First-principles data

alpha-quartz SiO2 [P3_221], oxygen divacancy (VO–VO), net spin moment: 1 μB for charge +3, 0 μB for charge +2, metastable defect configuration for charge +2
functional: DD-r²SCAN
remark: one charge is never the lowest (negative U); an unsure charge correction; one vibration describes it poorly; such values missed their lab check
Huang Rhys factor (charge +3, from the geometry of charge +2): 32
effective phonon energy (charge +3, along the +3/+2 configuration coordinate): 57 meV
Huang Rhys factor (charge +2, from the geometry of charge +3): 95
effective phonon energy (charge +2, along the +3/+2 configuration coordinate): 27 meV
emission width at 0 K (electron capture at charge +3): 0.53 eV
emission width at 0 K (hole capture at charge +2): 0.55 eV

near-interfacial O vacancy in the HfO2/InP(001) heterostructure (In-terminated substrate), 1.2 Å into the amorphous HfO2 from interface 1, the upper cation-terminated (001) face of InP against HfO2, at a site bonded to 2 Hf + 1 In, Fermi level at the VBM of InP, against O2 molecules
functional: HSE06
remark: one site in one model; not checked against measurements
formation energy (charge +1): 3.36 eV
formation energy (charge 0): 4.37 eV

bilayer of GaSe-type Ga2SSe (S-Ga-Ga-Se from the bottom) on ZrS2 midway between AbC AccA and AbC BaaB stacking, stacking listed bottom to top, anions in uppercase, layers strained to a common in-plane lattice constant
functional: HSE06-D3(BJ) on r²SCAN+rVV10 geometries
remark: not checked against measurements
electrostatic potential step (vacuum above minus below): 223.6 mV

amorphous In-Zn oxide (In:Zn = 1:3), 12 O atoms (those within 4 Å of the defect) at an O vacancy (charge +2; the missing O was bonded to 4 Zn; nearest metals Zn at 1.8 Å, Zn at 1.9 Å, Zn at 2.0 Å, Zn at 2.1 Å and Zn at 3.0 Å)
functional: r2SCAN
remark: not checked against measurements; a learned potential made the glass; without the cell's charged background, about 0.2 eV higher per unit of positive charge
mean initial-state O 1s binding-energy shift (relative to the same atoms without the defect): 0.22 eV

Ti substituting for Ni at the (111) twin boundary in MnP-type NiSi, one solute atom per 1.14 nm²
functional: r2SCAN
remark: not checked against measurements; may depend strongly on the coverage; the cut leaves faces that lie above the crystal's plain ones
Rice-Wang change in the work of separation per solute atom (negative if embrittling) (solute left where the cleavage finds it): 0.41 eV
change in the work of separation per area (solute left where the cleavage finds it): 0.06 J/m²
free-surface segregation energy from a substitutional site in bulk NiSi (negative if bound) (solute left where the cleavage finds it): -1.10 eV

an intermediate of the gas-phase oxidative addition Mo(C6H6)(CO)2 + CH4 → MoH(C6H6)(CH3)(CO)2, singlet, with both the old and the new bonds, off the path
functional: r²SCAN-D4//ωB97X-D3(BJ)
remark: not checked against measurements
enthalpy at 298 K relative to the separated reactants: -43.7 kJ/mol

GaAl3P4 [P-43m], Ni on the Al site (NiAl), chemically ordered alloy
functional: r2SCAN
remark: this charge state isn't settled
Bader charge of the Ni atom (defect charge +1): 0.38 e

baddeleyite (ZrO2), pair made of a vacancy on the O sublattice and Nb on the Zr site (VO–NbZr), charge 0, spin 1/2, on the O site with 4 Zr at a mean 2.21 Å, about C1 symmetry, nucleus: Zr with 6 O at 2.04 to 2.25 Å, 3.46 Å from the atom with the most spin
functional: PBEsol on HSE06 geometries
remark: hardly checked against measurements for such a metal; the isotropic part lacks core polarization
axial ⁹¹Zr hyperfine coupling b (A∥ = a + 2b): -1.45 MHz

amorphous In-Ga-O with In:Ga = 1:2, O atom (bonded to 2 In and 2 Ga; 2.80 Å from the defect) at an O vacancy holding two H (charge +2; as one H on metal and a hydroxyl; the missing O was bonded to 2 Ga; nearest metals Ga at 1.8 Å, Ga at 2.0 Å, Ga at 2.7 Å, In at 3.3 Å and In at 3.5 Å)
functional: HSE06 on r²SCAN geometries
remark: such values missed their lab check; a learned potential made the glass
quadrupole coupling C_Q of ¹⁷O: -3.24 MHz

InGaZnO4 glass, one N2 molecule, at the saddle point of the hop through one cell's limiting aperture, centered 0.66 Å from the closest atom of the undeformed glass, nearest contact N–Zn 2.24 Å
functional: r²SCAN+rVV10
remark: a learned potential made the glass; bonds of the glass change; one of the path's saddles is unconfirmed, so the barrier may be too low; a lower path may be missing
Bader charge of the molecule: -0.14 e
bond length in the molecule: 1.118 Å
largest displacement of an atom of the glass: 2.06 Å
strain energy of the glass: 2.85 eV
strain energy that stays once the gas is removed: 0.10 eV

HfZrO4 [Cmmm], Ca on the Hf site (CaHf)
functional: HSE06
distance from the Ca atom to its nearest neighbour, O (charge +1): 2.12 Å
displacement of the Ca atom from the lattice site (charge +1): 0.35 Å
distance from the Ca atom to its nearest neighbour, O (charge -2): 2.22 Å
displacement of the Ca atom from the lattice site (charge -2): 0.00 Å

Si-I, pair made of interstitial Co and a substitutional Zn atom (Co_{i}–Zn_{Si}), charge -1, spin 1, about C3v symmetry, nucleus: Zn with 4 Si at 2.30 to 2.43 Å and 1 Co at 2.40 Å, part of the defect, 2.4 Å from the atom with the most spin
functional: HSE06
quadrupole coupling eQVzz/h of ⁶⁷Zn: -23.3 MHz
field-gradient asymmetry η: 0.00
net spin on the atom (in its Voronoi cell): 0.044 electrons
net p spin on the atom (in its PAW sphere): 0.022 electrons
net d spin on the atom (in its PAW sphere): -0.004 electrons

AlN (P63mc) with Tl on 2.78% of the Al sites (1.3×10²¹ cm⁻³), periodic array of neutral dopants, at the undoped r2SCAN lattice, no spin-orbit coupling
functional: TASK on r²SCAN geometries
remark: not checked against measurements
shift of the valence band edge on doping (aligned at the host's cores): 0.047 eV
spectral weight kept by the valence band edge: 83 %
share of the valence band edge on Tl: 3.6 %

TiBr4 coadsorbed with a pre-existing CH3 adlayer (8.8 per nm²) on Si-terminated C54-TiSi2(111), 1.36 nm² of surface per periodic cell
functional: rev-vdW-DF2
remark: the surface itself rearranges; may include a further rebuilding of the surface
longest Ti-Br bond length within the adsorbate: 2.37 Å

amorphous Al2O3 with 7.2 OH per nm², surface Al atom (bonded to 4 O; 3.0 Å below the adsorbate-free surface's top heavy atom) beside reacted ZrCp(NMe2)3 (turned into C11H24N3Zr (with H from the slab, on O)), coverage 0.45 per nm²
functional: PBEsol ΔSCF on r²SCAN+rVV10 geometries
remark: its lab check passed, but had no case like this; one small patch, and a learned potential made the glass; the surface is metastable, as it has a lower form; other products may be lower
core-level Al 2p3/2 binding-energy shift (relative to the substrate's own line): 0.22 eV

wurtzite AlN, pair made of Ge on the Al site and Ca on the Al site (GeAl–CaAl), charge -1, spin 1/2, about C1 symmetry, nucleus: N with 3 Al at 1.88 to 1.90 Å and 1 Ge at 2.00 Å, 2.0 Å from the atom with the most spin
functional: r²SCAN on HSE06 geometries
remark: this charge is never the stable one; in a test radical the isotropic part was over 25% off the all-electron value
isotropic ¹⁴N hyperfine coupling a: 76.5 MHz
axial ¹⁴N hyperfine coupling b (A∥ = a + 2b): 6.36 MHz